First-principles data

According to SevenNet-l3i5 (machine-learned potential), tetragonal ordered Cd<sub>0.4</sub>Hg<sub>0.6</sub>Te [#119] has an elastic tensor component C<sub>44</sub> of 17.45 GPa, a Poisson's ratio (Voigt–Reuss–Hill average) of 0.342, a polycrystalline longitudinal elastic wave velocity v<sub>l</sub> of 2.748 km/s, a transverse wave speed c<sub>T</sub> in a polycrystalline solid of 1.346 km/s and a θ<sub>D</sub>^el of 135.3 K.

At the PET-MAD-S 1.6 (machine-learned potential) level, Mg2CuInS4 [I-42m] shows an elastic tensor component C<sub>44</sub> of 33.15 GPa, a Poisson's ratio (Voigt–Reuss–Hill average) of 0.343, a polycrystalline longitudinal elastic wave velocity v<sub>l</sub> of 5.252 km/s, a transverse wave speed c<sub>T</sub> in a polycrystalline solid of 2.571 km/s and a θ<sub>D</sub>^el of 306.9 K.

At the LDA level, Cs2NaScH6 [Fm-3m] shows an elastic tensor component C<sub>44</sub> of 21.45 GPa, a Poisson's ratio (Voigt–Reuss–Hill average) of 0.214, a polycrystalline longitudinal elastic wave velocity v<sub>l</sub> of 3.690 km/s, a transverse wave speed c<sub>T</sub> in a polycrystalline solid of 2.225 km/s and a θ<sub>D</sub>^el of 287.8 K.

At the PBEsol level, trigonal Cd<sub>2</sub>N<sub>2</sub>Sr [#164] shows an elastic tensor component C<sub>44</sub> of 61.05 GPa, a Poisson's ratio (Voigt–Reuss–Hill average) of 0.268, a polycrystalline longitudinal elastic wave velocity v<sub>l</sub> of 4.959 km/s, a transverse wave speed c<sub>T</sub> in a polycrystalline solid of 2.794 km/s and a θ<sub>D</sub>^el of 365.1 K.

According to MACE-MPA-0 (machine-learned potential), AgCuGa2O4 [P-6m2] has an elastic tensor component C<sub>44</sub> of 26.18 GPa and a Poisson's ratio (Voigt–Reuss–Hill average) of 0.327.

At the PET-OMAD-S (machine-learned potential) level, In7P4Sb3 [R3m] shows an elastic tensor component C<sub>44</sub> of 21.12 GPa, a Poisson's ratio (Voigt–Reuss–Hill average) of 0.309, a H<sub>V</sub> (empirical estimate) of 3.459 GPa, a polycrystalline longitudinal elastic wave velocity v<sub>l</sub> of 3.968 km/s, a transverse wave speed c<sub>T</sub> in a polycrystalline solid of 2.084 km/s and a θ<sub>D</sub>^el of 225.7 K.

According to PBEsol, cubic AgLaSnSr [#216] has an elastic tensor component C<sub>44</sub> of 27.00 GPa, a Poisson's ratio (Voigt–Reuss–Hill average) of 0.293, a polycrystalline longitudinal elastic wave velocity v<sub>l</sub> of 3.491 km/s, a transverse wave speed c<sub>T</sub> in a polycrystalline solid of 1.889 km/s and a θ<sub>D</sub>^el of 204.2 K.

According to PET-MAD-S 1.6+D3(BJ) (machine-learned potential), rhombohedral AlF<sub>6</sub>Rh [#148] has an elastic tensor component C<sub>44</sub> of 81.38 GPa, a Poisson's ratio (Voigt–Reuss–Hill average) of 0.158, a polycrystalline longitudinal elastic wave velocity v<sub>l</sub> of 5.162 km/s, a transverse wave speed c<sub>T</sub> in a polycrystalline solid of 3.290 km/s and a θ<sub>D</sub>^el of 485.6 K.

At the MACE-MPA-0 (machine-learned potential) level, hexagonal Al<sub>3</sub>In<sub>2</sub>NiY<sub>3</sub> [#189] shows an elastic tensor component C<sub>44</sub> of 66.76 GPa, a Poisson's ratio (Voigt–Reuss–Hill average) of 0.258, a polycrystalline longitudinal elastic wave velocity v<sub>l</sub> of 4.943 km/s, a transverse wave speed c<sub>T</sub> in a polycrystalline solid of 2.821 km/s and a θ<sub>D</sub>^el of 334.3 K.

According to PBEsol, cubic HfNiRuSc [#216] has an elastic tensor component C<sub>44</sub> of 69.18 GPa, an intraband plasma frequency ω<sub>p</sub> (isotropic average) of 5.260 eV, an orientation-averaged ρλ product of 9.152 10⁻¹⁶ Ω m², a Poisson's ratio (Voigt–Reuss–Hill average) of 0.340, a polycrystalline longitudinal elastic wave velocity v<sub>l</sub> of 4.904 km/s and a transverse wave speed c<sub>T</sub> in a polycrystalline solid of 2.412 km/s.

At the PET-OMat-S (machine-learned potential) level, tetragonal BeOsPb [#107] shows an elastic tensor component C<sub>44</sub> of 58.88 GPa, a Poisson's ratio (Voigt–Reuss–Hill average) of 0.234, a polycrystalline longitudinal elastic wave velocity v<sub>l</sub> of 3.766 km/s, a transverse wave speed c<sub>T</sub> in a polycrystalline solid of 2.220 km/s and a θ<sub>D</sub>^el of 289.1 K.

According to MACE-MPA-0 (machine-learned potential), YCoAl5 [P4/mmm] has an elastic tensor component C<sub>44</sub> of 82.82 GPa, a Poisson's ratio (Voigt–Reuss–Hill average) of 0.203, a polycrystalline longitudinal elastic wave velocity v<sub>l</sub> of 7.330 km/s, a transverse wave speed c<sub>T</sub> in a polycrystalline solid of 4.474 km/s and a θ<sub>D</sub>^el of 569.6 K.